DFT results

crystal  symmetry  case  functional  substitution energy [eV]
La2FeCoSi2  #115  Ga dopant on a Si site (Ga_Si), 1 out of 8  DFT-r2SCAN  1.00
calcite-type AlBO3  R-3c  Pb substituting for Al, 1 in 8  SevenNet-0 (machine-learned potential)  6.46
ordered YSc0.5In0.5N2  #99  C dopant on a N site (C_N) (next to 4 In, 1 Sc and 1 Y), 1 out of 16  SevenNet-0+D3(BJ) (machine-learned potential)  2.15
Ti2AgCu  #99  Nb dopant on a Ti site (Nb_Ti) (next to 2 Ag, 4 Cu and 8 Ti), 1 out of 16  DFT-PBEsol  0.46